Formula, Symmetry, Case, Method, Remark, Result
α-cristobalite SiO2(101) at a coverage of 4.9 F/nm², -, "recoil ejection of O from the surface, kick along the outward normal to the O atom, which has 2 O-Si bonds to the surface and lies 1.42 Å below the highest atom, 1.63 nm² cell at 0 K, one trajectory after a recoil of 11.92 eV", r²SCAN molecular dynamics, -, rise of the O (at 4.61 fs) 0.54 Å; rise of the O (at 10.01 fs) 1.07 Å; rise of the O (at 17.61 fs) 1.58 Å; rise of the O (at 26.79 fs) 2.02 Å; rise of the O (at 41.49 fs) 2.54 Å; rise of the O (at 62.49 fs) 3.02 Å
clean MgO(100), -, "Si atom (in C3H9Si; bonded to 3 C, and to O of the surface) of the adsorbed product of the step SiMe3(NMe2) → SiMe3* + NMe2*, coverage 0.71 per nm²", r²SCAN+rVV10, the product may have lower forms, shortest bond length Si-C 1.87 Å; longest bond length Si-C 1.91 Å; bond length Si-O (to the surface) 1.70 Å; height above the adsorbate-free surface's top heavy atom 2.2 Å
gas-phase dissociative electron attachment e⁻ + SnCl3(OEt) → SnCl3⁻ + OEt, -, -, ωB97M-V//ωB97X-D3(BJ), not checked against measurements; a structure keeps a stray imaginary mode, thermochemical threshold energy at 0 K -1.06 eV
the gas-phase ion-pair formation e⁻ + SnCl4(PMe3) → SnCl3(PMe3)⁺ + Cl⁻ + e⁻, -, -, B2GP-PLYP-D3(BJ)//ωB97X-D3(BJ), not checked against measurements, thermochemical threshold energy at 0 K 6.05 eV
"initially bare TiN(100), then modified (N replaced by 3 F: 5.6 per nm²)", -, "recoil ejection of F from the surface, kick along the outward normal to the F atom, which has 1 F-Ti bond to the surface and lies 0.02 Å below the highest atom, 0.71 nm² cell at 0 K, one trajectory after a recoil of 8.328 eV", r²SCAN molecular dynamics, the fragment may still share charge with the slab where its flight was stopped, greatest force pulling the F back 2.86 eV/Å; rise of the F at the greatest force 1.25 Å; angle of its flight from the normal (as the F comes clear) 33 degrees; kinetic energy of its lateral motion (as the F comes clear) 0.76 eV; kinetic energy of the slab (as the F comes clear) 0.37 eV; largest displacement in the slab (as the F comes clear) 0.49 Å
transition state of the gas-phase ligand exchange Pt(MeCp)(CH3)3 + Si2H6 → PtH(MeCp)(CH3)2 + CH3SiH2SiH3, -, singlet path, ωB97X-D3(BJ), -, Pt-C distance (breaking bond) 2.14 Å; Pt-C Mayer bond order (breaking bond) 0.86; Si-H distance (breaking bond) 1.64 Å; Si-H Mayer bond order (breaking bond) 0.50; Pt-H distance (forming bond) 1.67 Å; Pt-H Mayer bond order (forming bond) 0.41
cubic Y2O3, Ia-3, "missing O atom (VO), charge +1, spin 1/2, about C1 symmetry, nucleus: Y with 5 O at 2.17 to 2.27 Å, 4.23 Å from the atom with the most spin", hybrid DFT (HSE06), -, net spin on the atom (in its Voronoi cell) 0.175 electrons; net s spin on the atom (in its PAW sphere) 0.008 electrons; net p spin on the atom (in its PAW sphere) 0.035 electrons; net d spin on the atom (in its PAW sphere) 0.032 electrons; net f spin on the atom (in its PAW sphere) 0.003 electrons
Cu_i in Si-rich a-SiN:H with 13 at.% H, -, "charge 0, mean over cells' lowest sites", DFT (r2SCAN), not checked against measurements; the glass is a bond-switching model; the guest binds to a flaw of the glass in some cells, solution energy (against bulk Cu) 1.80 eV; solution energy (against a free Cu atom) -2.10 eV
"2H-MoSe2:N (P63/mmc, [N] = 6.7×10²⁰ cm⁻³, 2.08% of Se sites)", -, "bulk layered crystal, periodic array of neutral dopants, at the undoped r2SCAN+rVV10 lattice, no spin-orbit coupling", LAK on r²SCAN+rVV10 geometries, not checked against measurements; its carriers are neither clearly free nor bound, magnetic moment per dopant 0.79 μB; magnetic moment on N 0.14 μB; magnetic moment on N's neighbors 0.04 μB
"amorphous multicomponent oxide with In, Ga and Zn cations in a mole ratio of 1:1:4", -, "Zn atom (bonded to 4 O; 3.86 Å from the defect) at interstitial H (charge -1; as a hydroxyl; nearest metals In at 2.5 Å, Zn at 2.7 Å, Zn at 2.7 Å, Zn at 2.7 Å and Zn at 2.7 Å)", DFT (r2SCAN), "not checked against measurements; a learned potential made the glass; metals trap two of the electrons, and in HSE06 such forms are almost never as stable as charge +1; includes a lasting rearrangement of the glass; without the cell's charged background, about 0.2 eV higher per unit of positive charge; with the core hole its sign may differ", initial-state Zn 1s binding-energy shift (relative to its element's mean in the defect-free film) 0.68 eV; initial-state Zn 1s binding-energy shift (relative to the same atom without the defect) 0.15 eV
InGaZnO4 in a low-density amorphous state at 5.24 g/cm³, -, "In atom (bonded to 4 O; 2.72 Å from the defect) at an O vacancy holding two H (charge 0; as two H on metals; the missing O was bonded to 1 In, 1 Ga and 1 Zn; nearest metals Ga at 1.7 Å, Zn at 1.8 Å, In at 2.7 Å, Zn at 2.8 Å and In at 3.5 Å)", DFT (r2SCAN), "such values missed their lab check, which had only other elements; a learned potential made the glass", quadrupole coupling C_Q of ¹¹⁵In 500 MHz; field-gradient asymmetry η 0.30
Cu on Ta's site in amorphous Ta75Si25, -, mean over sites, PBEsol on r²SCAN geometries, not checked against measurements; a learned potential made the glass, substitution energy (against bulk Cu and bulk Ta) 0.36 eV
an isolated pair of neutral Co and Ni atoms, -, "lowest electronic state found, relative to the separate atoms", scalar-relativistic Hartree-Fock, not checked against measurements, interaction energy (0.25 Å apart) 8061.4 eV; interaction energy (0.3 Å apart) 5213.9 eV; interaction energy (0.35 Å apart) 3558.2 eV; interaction energy (0.4 Å apart) 2477.6 eV; interaction energy (0.45 Å apart) 1692.1 eV; interaction energy (0.5 Å apart) 1177.3 eV
[TiCl(H2O)5]³⁺ complex in water, -, "octahedral, singlet", ωB97M-V/SMD//B3LYP-D4 with no outer waters, -, HOMO energy -12.361 eV; LUMO energy (may be a diffuse state) -2.762 eV; continuum solvation energy -1995.5 kJ/mol; dipole moment (about the center of mass) 14.67 D
Rh(CH2CHCH2)3 on CH2CHCH2-precovered Rh(111) (1.9 CH2CHCH2/nm²), -, 1.57 nm² cell, optB88-vdW//rev-vdW-DF2, the same calculation in rev-vdW-DF2 missed its lab check on clean surfaces; it may split as it lands; it binds differently on the clean surface, change in adsorption energy from the clean surface (positive if weaker) 0.13 eV
bare Mo(110) surface, -, "reaction SiH2(NEt2)2 → C8H21N2Si* + H* (by C-H scission; SiH2(NEt2)2 = bis(diethylamino)silane) at a full inhibitor layer of aniline (bound by aniline → C6H6N* + ½ H2; 2.6 per nm²), 1.54 nm² cell, gas at 10 Pa", transition-state theory on r²SCAN+rVV10, not checked against measurements; with estimated vibrations, log10 of the prefactor of the reaction from the adsorbed state in s⁻¹ (250 °C) 11.7; log10 of the rate constant of the reaction from the adsorbed state in s⁻¹ (250 °C) -12.3